First-principles data

Compound & Space group & Theory & Volume [Å³/atom] \\
\hline
La2Pd2Cu & C2/m & DFT-PBEsol & 22.1 \\
FePt8 & I4/mmm & SevenNet-l3i5 (machine-learned potential) & 15.0 \\